| compound | space group | case | theory | remark | result |
|---|---|---|---|---|---|
| TiGaAl2As4 | P-4m2 | - | DFT (PBE) | - | mean atomic volume 24.0 Å³ per atom |
| SrLaPd4Ge4 | P4/mmm | 1 + 1 superlattice | DFT (PBE) | - | formation enthalpy -0.77 eV per atom |
| VTeSe | - | sheet, two layers, turned 180°, Se over a hollow | PBE+D3(BJ) | doubtful | work function 4.74 eV |
| HfNbC2 | P-6m2 | - | DFT (PBE) | - | mean atomic volume 14.0 Å³ per atom |
| As1 Sb1 Sn1 Zn1 | P-4 | m/n superlattice, m = 2, n = 2 | PET-MAD-S 1.6 (machine-learned potential) | - | B0 51 GPa |
| La2CF | R-3m | - | DFT (PBEsol) | - | formation enthalpy -1.49 eV per atom |
| WSe2 | - | sheet | r²SCAN+rVV10 | - | ionization energy 5.31 eV |
| Ge1 Mg2 O6 Sn1 | Pm | m/n superlattice, m = 2, n = 2 | DFT (PBEsol) | - | average distance between Ge and its 4 nearest neighbours 1.854 Å; average distance between Sn and its 4 nearest neighbours 2.041 Å |